DFT results

r2SCAN+U run on SmVO3 (P21/c) finished: largest sphere-integrated spin magnetic moment (4f moments omitted) = 1.48 μ_B, mean spin splitting ⟨ΔEs⟩ of the filled bands (topmost 1 eV) = 0.013 eV, mean spin splitting ⟨ΔEs⟩ of the empty bands (lowest 1 eV) = 0.016 eV, altermagnetic stabilisation energy, min E_other − min EAM = 5.2 meV per magnetic atom